When amorphous indium gallium zinc oxide (In:Ga:Zn = 2:1:2 in atomic ratio) with interstitial oxygen (at a site where it rests at charge 0 as a peroxide ion, with O bonded to Ga at 1.97 Å, In at 2.24 Å, and O bonded to Zn at 1.98 Å, Zn at 2.00 Å, Zn at 2.43 Å) is calculated with HSE06 (remark: a learned potential made the glass; not checked against measurements, and a related check on crystals missed; the RPA puts such levels lower in energy; one site in one model; a lower form exists; includes a lasting rearrangement of the glass), the charge-state transition level (−2/0) under the CBM is 0.82 eV.